PbZnSSe in P3m1; LAK; mean electron mass: 0.49 electron masses
SiO<sub>2</sub> in #181; GGA-PBE; mean electron mass: 0.52 electron masses [expt.: SiO2 (amorphous): electron mass 0.5 m_e (film, tunnelling effective mass, thermally grown thin oxide, Fowler-Nordheim tunnelling)]
Ca<sub>4</sub>NSbBr<sub>2</sub> in #119, pressurized to 4 GPa; GGA-PBEsol; mean electron mass: 0.36 electron masses
InGa3Al2N6 in Cm, +2% biaxial strain in the (001) plane; r²SCAN; mean electron mass: 0.20 electron masses
InAlBN<sub>3</sub> in #156; GGA-PBEsol; mean electron mass: 0.26 electron masses
NaCl-type NaH; AM05; mean electron mass: 0.47 electron masses
Ge<sub>2</sub>ZnO<sub>3</sub> in #12; GGA-PBEsol (remark: doubtful); mean electron mass: 1.07 electron masses
GeSi9 in Cm; GGA-PBEsol; mean electron mass: 0.26 electron masses
beta-Si3N4 in P63/m, +2.4% uniaxial strain along [1-100]; GGA-PBEsol; mean electron mass: 0.49 electron masses [expt.: Si3N4 (amorphous): electron mass 0.5 m_e (film, approximate value)]
SrCaPbTiO6 in I-4, -0.75% biaxial strain in the (001) plane; GGA-PBEsol; mean electron mass: 0.42 electron masses
alpha-Sr<sub>3</sub>P<sub>2</sub>O<sub>8</sub> in #166, +1.6% (0001) biaxial strain, out-of-plane dimension fixed; DFT-LDA; mean electron mass: 0.45 electron masses
LaBiAl<sub>2</sub>O<sub>6</sub> in #121; GGA-PBEsol; mean electron mass: 0.29 electron masses
CdZnS2 in P-4m2, +2% uniaxial strain along [110], other dimensions held; DFT-LDA; mean electron mass: 0.13 electron masses
Sc<sub>3</sub>InN<sub>4</sub> in #221, biaxially strained by -0.8% in the (001) plane; WC (remark: doubtful: the result may have an error that comes from the set-up or the analysis); mean electron mass: 0.28 electron masses
HfSn2S5Se in P3m1; GGA-PBE; mean electron mass: 0.49 electron masses
zinc-blende AlAs in #216, biaxially strained by -0.8% in the (110) plane; GGA-PBEsol (remark: doubtful: the result may have an error that comes from the set-up or the analysis); mean electron mass: 0.32 electron masses [expt.: unstrained AlAs (zinc blende, F-43m): electron mass 0.71 m_e (density-of-states)]